Calculated properties

| compound | case | method | remark | shortest pseudocubic lattice parameter [Å] | intermediate pseudo-cubic cell parameter [Å] | longest pseudocubic lattice constant [Å] |
|---|---|---|---|---|---|---|
| polar orthorhombic (Pca21) Hf0.5Zr0.5O2 with Ti on 6.25% of the cation sites | clamped to the polar phase's (001) plane at 0% biaxial strain, in its own lowest orientation, one quasi-random Hf15Zr15Ti2O64 cell | DFT-PBEsol | not checked against measurements | 5.014 | 5.042 | 5.234 |